Simulation summary

[LAK with a full core hole on r2SCAN geometries] amorphous In-Zn oxide (In:Zn = 5:1), O atom (neighbours In at 1.99 Å (which has 5 O), In at 2.07 Å (5 O), In at 2.11 Å (5 O)), defect-free, quenched sample 2, 1 eV broadening, energy scale calibrated to ZnO's measured peak (remark: such values missed their lab check; a learned potential made the glass): onset energy of the oxygen K-edge NEXAFS spectrum at the 0.25 Mb level = 531.26 eV, centre of gravity of the oxygen K-edge X-ray absorption spectrum over 528–548 eV = 538.41 eV, O K-edge XAS peak position (1st of 4 peaks) = 533.2 eV, O K-edge XAS peak position (peak 2 of 4) = 537.9 eV, energy of the 3rd of 4 peaks in the O K-edge XAS spectrum = 540.2 eV, O K-edge NEXAFS peak position (4th of 4) = 544.8 eV
[r2SCAN+rVV10] orthorhombic (Pca2_1) ZrO2(001) ferroelectric capacitor with Ti-terminated TiN(111) electrodes at zero bias, 8 cation planes thick, rock-salt TiN strained to fit the film, abrupt single-domain model, polarization counted from cubic fluorite, with 1/2 O added and 1/2 H added for each outermost cation at its top interface, polarized away from the top interface, at the interface that the polarization points toward (remark: not checked against measurements; the film reconstructed here): d_int (last cation plane of the film to first plane of the electrode) = 2.60 Å, Δz_buckling (first electrode layer) = 0.29 Å, areal Bader charge density of the nearer half of the electrode = 5.75 e/nm², mean O Bader charge (outermost O sites of the film) = -1.42 e, max. height of film O above the film's terminating cation layer = 1.51 Å
[DD-r2SCAN] corundum (aluminium oxide), Cl_O–Ge_Al center, most stable configuration of each charge state (remark: not checked against measurements): V_rel (q = -1, E_F = VBM) = 25.0 Å^3, V_rel (q = -1, E_F = CBM) = 16.9 Å^3
[r2SCAN with HSE06 band edges + a polaron self-interaction correction] InAl7N8 (space group Cm), Li on Al's site, an ordered alloy, on the 2a site with 4 N neighbours at a mean 1.91 Å, with chemical potentials relative to the elements of -0.84 eV for Li and -3.06 eV for Al (remark: a lower state may be missing; not checked against measurements): formation energy at the VBM for charge state -1 = 4.67 eV
[transition-state theory on r2SCAN+rVV10] MgSiO3 (amorphous), reaction Mg-O + H2 → Mg-H + H-O of one molecule with one Mg-O bond, at one representative 1.99 Å Mg–O bond, attacked Mg coordinated by 5 O, leaving O by 1 Si and 2 Mg at 121° and 145° to that bond (remark: not checked against measurements; a learned potential made the glass; other bonds change too; the attacked bond doesn't fully break; a higher saddle may lie on the way; no tunnelling or back reaction): log10 of the pre-exponential factor in s⁻¹ at 25 °C, including the zero-point contribution = 12.4, log10 of the pre-exponential factor in s⁻¹ at 400 °C, including the zero-point contribution = 12.5, log10 of the pre-exponential factor in s⁻¹ at 900 °C, including the zero-point contribution = 12.4
[DD-PBE0 on HSE06 geometries] monoclinic zirconium oxide, Ge_Zr–Ge_Zr center, charge +1, spin 1/2, about Ci symmetry, nucleus: Zr with 7 O at 2.03 to 2.44 Å, 3.92 Å from the atom with the most spin, mean of 2 alike (remark: the isotropic part is numerically unsure by about 3 MHz; the isotropic part lacks core polarization): isotropic component of the ⁹¹Zr hyperfine tensor = -1.42 MHz
[r2SCAN molecular dynamics] initially bare cubic TaN(100), then modified (added O: 1.3 per nm²), recoil ejection of O from the surface, 9.124 eV O recoil perpendicular to and away from the surface, outermost site, 1 O–Ta surface bond, cell area 0.77 nm², 0 K, one run: ΔE_pot at 5.49 fs = 3.14 eV, ΔE_pot at 12.89 fs = 6.13 eV, ΔE_pot at 23.46 fs = 7.48 eV, ΔE_pot at 35.08 fs = 8.09 eV, ΔE_pot at 51.68 fs = 8.44 eV
[optB88-vdW//rev-vdW-DF2] Ir(C2H4)2(acac) adsorbed on Ir(211) precovered with 1.6 acac per nm², 1.82 nm² cell, acac: acetylacetonate (remark: the same calculation in rev-vdW-DF2 missed its lab check on clean surfaces; the layer has a lower arrangement that the search missed; the search may have missed a lower arrangement of the layer): binding energy to the surface (negative if bound) = -2.60 eV
[HSE06//r2SCAN+rVV10] GaN(10-10), with one OH on each top Ga and one H on each top N, after replacing 4.1 OH per nm² by F, reaction OH(surface) + 1/2 F2(g) → F(surface) + 1/2 O2(g) + 1/2 H2(g), 0.99 nm² cell (remark: not checked against measurements): average reaction energy from zero to this coverage = -0.57 eV
[r2SCAN meta-GGA] Zr at the coincidence interface of Ir(111) with Ta-terminated WC-type TaN(0001), one solute atom per 1.02 nm², matched at 16:13 surface cells, rotated by 13.9°, TaN strained by 2.7% and 2.7% (remark: this method missed its lab check; an idealized interface, with no sites tried inside the TaN; the host has moments that may be an artifact; the conductor would break within itself first): Rice-Wang ΔW_sep per solute, solute retained on the cleaved TaN surface (< 0 embrittling) = 1.90 eV, ΔW_sep/A, solute on the TaN fracture surface = 0.30 J/m2
[ωB97M-V//ωB97X-D3(BJ)] the gas-phase abstraction IrH(PF3)4 + H → Ir(PF3)4 + H2 (remark: this method missed its lab check on activation energies; strong spin-orbit coupling is left out): Δ‡H at 298 K (doublet PES, referenced to separated reactants) = 4.5 kJ/mol
[ωB97M-V/SMD//B3LYP-D4] the aqueous cleavage of the Al-Sb bond of Al(OH)2(H2O)-SbH2 (a cluster model of AlSb) by HCl, 3 further explicit waters, etchant at 1 mol/L, its parts already together, a path on which the metal first binds the new group (remark: this method missed its lab check; includes the metal's uptake of water; the metal may hold too few waters): electronic energy of the reactant complex relative to the isolated reactants = -102.0 kJ/mol, electronic energy change from the isolated reactants to transition state 2 (Al-Sb bond dissociation) = -68.9 kJ/mol, electronic energy of the second intermediate relative to the separated reactants (with the bond broken and a new group other than water on the metal) = -104.4 kJ/mol, electronic energy of TS3 (H transfer) relative to the separated reactants = -77.8 kJ/mol
[optB88-vdW//rev-vdW-DF2] the reaction AlH3(N(CH3)3)* → AlH3* + N(CH3)3* on Al-terminated Al3Ta(110) precovered with 15.1 F per nm², 1.4 nm² cell (remark: the same calculation in rev-vdW-DF2 missed its lab check on clean surfaces' barriers; the surface itself rearranges; the layer rearranges into a lower form than its reference; an adsorbed state may be short-lived; the layer has a lower arrangement that the search missed; counts from the reactant's rearranged layer; the top may be too high, as its layer is in a higher form than the reactant's; the search may have missed a lower arrangement of the layer; may include a further rebuilding of the surface; only an estimate, as no saddle converged): activation energy from the adsorbed reactant = 0.68 eV
[r2SCAN+rVV10//rev-vdW-DF2] scission of surface-bound CCHCHCHC into surface-bound CHCHC and CHC on Rh(211) predosed with O to 5.6 atoms/nm², lateral cell area: 1.07 nm² (remark: not checked against measurements; the layer rearranges into a higher form than its reference, and a lower one may exist; the search may have missed a lower arrangement of the layer; the slab's lower magnetic state isn't used): reaction energy E_rxn, non-interacting separate adsorbates = 0.75 eV
[r2SCAN+rVV10//rev-vdW-DF2] reaction Si2Cl6* → 2 SiCl3* on Ni-terminated δ-Ni2Si(100) (axes b < a < c) precovered with 1.9 PF3 per nm², lateral cell area: 1.05 nm² (remark: not checked against measurements): reaction energy E_rxn, non-interacting separate adsorbates = -2.26 eV
[TASK] C vacancy with added 4 H near the interface of nitrided SiO2 on the polar faces of 4H-SiC, d = 3.8 Å into 4H-SiC, interface 1, 4H-SiC (0001) (Si face)/nitrided SiO2 (remark: one site in one model; a metastable level in HSE06; the same calculation in HSE06 missed its lab check): E_t − E_v (+2/+1), 4H-SiC = 1.29 eV
[r2SCAN+rVV10] α-cristobalite SiO2(101) surface with 4.9 single silanol groups per nm², band of the C-C stretch of CH bonded to two C and Hf (the higher in wavenumber of 2 such; 2 modes per cell) at the reacting site after the step O-Hf(C5H5)(NMe2)(OH)* + H2O → O-Hf(C5H5)(OH)2* + HNMe2 (earlier: HfCp(NMe2)3 binds at O-H and loses NMe2 as HNMe2, then H2O replaces the grafted group's NMe2 with OH, releasing HNMe2), A_cell = 1.6 nm² (remark: the product may have lower forms): average bond length for the stretching mode = 1.417 Å, Cartesian interatomic force constant along the bond = 28.8 eV/Å²
[RPBE] H diffusion along the coincidence interface of W(001) with TiN(001), 8:9 coincidence cell, rotation angle 45°, TiN strained by -0.2% and -0.2% (remark: the same calculation in r2SCAN missed its lab check; an idealized interface): interstitial H migration energy along [010] = 0.49 eV, interstitial H migration energy along [-100] = 0.49 eV
[r2SCAN meta-GGA] amorphous In-Zn oxide (In:Zn = 1:3), O atom (bonded to 5 Zn; to 4 Zn without the defect; 2.53 Å from the defect) at an O vacancy with one H 2.2 Å away (charge -1; as H on metal; the missing O was bonded to 1 In and 3 Zn; the metals nearest to the vacant site are Zn at 1.6 Å, In at 1.9 Å, Zn at 2.1 Å, Zn at 2.2 Å and Zn at 3.2 Å) (remark: such values missed their lab check; a learned potential made the glass; the structure isn't a minimum in HSE06; it may ionize in a larger cell; metals trap two of the electrons, and in HSE06 such forms are almost never as stable as charge +1): nuclear quadrupole coupling constant C_Q of ¹⁷O = 1.56 MHz, asymmetry parameter of the nuclear quadrupole interaction = 0.61
[PBEsol ΔSCF on r2SCAN geometries] amorphous SiO2 sandwiched between TiN(001) electrodes with 1.7 additional O atoms/nm², O atom (bonded to 1 Si at 1.62 Å and 1 La at 2.20 Å with an angle of 149°; bonded to the added La; 3.7 Å into the amorphous SiO2 from the electrode's outer plane) at La on Si's site (2.9 Å into the amorphous SiO2 from the electrode's outer plane) in a stack (remark: atoms' shifts narrowly missed their lab check; one small model of the interface; atoms move off their sites; the oxide's binding energies are probably too high): O 1s XPS peak position in binding energy (E_F = 0, calibrated to one measured peak) = 530.66 eV
[ωB97M-V/SMD//B3LYP-D4] first transition state (TS1) along the pathway by which HCl breaks the Sc–N bond of Sc(OH)F(H2O)-NHSc(OH)2(H2O) (a cluster representing ScN) in water, 3 further explicit waters, etchant at 1 mol/L, its parts already together, a path on which the metal first binds the new group; at this point: Sc-Cl forms: Sc(central)–N(leaving) Wiberg index = 0.52, intrinsic atomic orbital partial charge on the central scandium atom = 1.43 e, IAO charge on the leaving N = -1.01 e, forming-bond Sc–Cl Wiberg index = 0.21
[RPBE//rev-vdW-DF2] Co(CO)3(NO)* → Co(CO)3* + NO* on CH3CH(CH2)CH3-precovered (2.2 nm⁻²) Al/Co-terminated CoAl(110), lateral cell area: 0.91 nm² (remark: an adsorbed state may be short-lived; it may split as it lands; the layer rearranges into a higher form than its reference, and a lower one may exist; the barrier may be far too high, as the top wasn't joined to the reactant; no saddle, as the path falls straight to the products): peak energy of the proposed reaction pathway with respect to the adsorbed reactant = 0.62 eV
[r2SCAN+rVV10] ZrO2 in the tetragonal P42/nmc structure with V replacing 3.12% of the cations and N replacing 1.56% of the anions, relaxed lattice parameters and positions (zero stress), one Zr31VO63N SQS, no configurational averaging (remark: not checked against measurements): Hill bulk modulus, B_H = 191 GPa, shear modulus G (VRH) = 68 GPa
[DFT (PBEsol)] ZrO2 (polar orthorhombic Pca2₁) doped with Ca on 6.25% of the cation sublattice and charge-balanced by vacancies on 3.12% of O sites, film orientation (001), biaxial strain +2%, alloy model: one Zr30Ca2O62 SQS, domain state: single, tensor axes: 1 = long axis, 3 = P direction from the fluorite reference (remark: not checked against measurements; the polar phase is strongly distorted): C44 = 60 GPa, C55 = 48 GPa, C66 = 64 GPa
[r2SCAN meta-GGA] reconstructed a-InGaZnO4 surface with OH, further modified with 3.4 HCl per nm², recoil ejection of Cl from the surface, T = 0 K, cell area A = 1.16 nm², outward recoil ⊥ surface, outermost Cl bound to 1 surface Zn (remark: a learned potential made the glass): d(Cl–Zn) for the bond to the surface before the kick = 2.18 Å, q_Bader of the kicked Cl (before the kick) = -0.66 e, average QTAIM charge of the Zn atoms directly bonded to it before the impulse = 1.24 e
[r2SCAN meta-GGA] a Ge vacancy near the interface of pseudomorphic Si on Si0.75Ge0.25(001), 7.5 Å into the Si0.75Ge0.25 from interface 1, at a site bonded to 2 Ge + 2 Si (remark: one site in one model; shallow levels aren't counted; a nearby site is lower; a lower state of another sort isn't counted; includes a wider rearrangement of the stack): stable charge state at the VBM of Si0.75Ge0.25 = 0.00 e, lowest-energy charge state with the Fermi level at the Si0.75Ge0.25 CBM = -2 e
[RPBE at r2SCAN's lattice] 4H-carborundum, Mg_Si–P_C center, 4H phase, defect charge 0, point group Cs but approximately C3v: average Mg–C bond length over 2 bonds to the defect Mg = 2.043 Å
[r2SCAN with HSE06 band edges] zircon (ZrSiO4), Re_Zr defect (remark: such peaks were too low in GaN): peak emission energy E_em for electron capture at charge +1 (if radiative) = 1.73 eV
[DFT (PBEsol)] ZnO (wurtzite), Mn content 25% of cation sites, relaxed lattice parameters and positions (zero stress), one Zn36Mn12O48 SQS, no configurational averaging (remark: not checked against measurements; an electronic state is unsure): a = 3.255 Å, lattice constant c = 5.258 Å
[r2SCAN meta-GGA] H-saturated (2×1) dimer surface of Si(100), one H per dimer atom, after 6.8 nm⁻² of H→F exchange, one impact of a neutral 25 eV Ar atom, θ = 0°, impact point 0.1 Å from the uppermost Si atom, impact parameter 0.59 Å to an F at +1.5 Å and 0.10 Å to an Si at 0 Å relative to the top, T_s = 0 K, at the instant of maximum projectile force (remark: not checked against measurements; one trajectory, not a mean): P.E. w.r.t. the resting slab and a non-interacting projectile = 8.52 eV
[r2SCAN+rVV10] SiHMe3 adsorbed on fluorinated rutile SnO2(110), with 4.7 terminal F and 4.7 bridging F per nm², not dissociated, surface concentration 0.78E14 cm-2 (remark: at best metastable, as a reacted form is lower in r2SCAN+rVV10): substrate deformation energy E_def,sub = 0.59 eV, energy cost of distorting the adsorbate from its free geometry to its adsorbed geometry = 0.16 eV, adsorbate-slab interaction energy, excluding deformation energies = -1.28 eV, dispersion component of the adsorption energy from the nonlocal correlation functional = -0.35 eV
[spin-polarized r2SCAN+rVV10 on geometries relaxed without spin] shorted capacitor of tetragonal (P4mm) PbTiO3 (001) on SrO-ended SrRuO3(001) and under Ag(001), 17-cation-plane film with TiO2 terminations, cubic-perovskite SrRuO3 and fcc Ag matched to the film in-plane lattice, sharp interfaces, single domain, P pointing toward the bottom interface after spontaneously switching from the opposite state (remark: the same calculation in HSE06 missed its lab check; the top electrode is strained by up to 5.0%; sensitive to the k-mesh; carriers spilled into the film in r2SCAN+rVV10, so barriers and fields reflect a pinned band edge, not the interface): electron barrier Φ_e at the interface with negative bound polarization charge = 0.87 eV, electron injection barrier at the electrode to which the polarization points = -0.32 eV, hole SBH at the interface on the tail side of the polarization vector = 1.11 eV, hole Schottky barrier height with polarization pointing toward the interface = 2.29 eV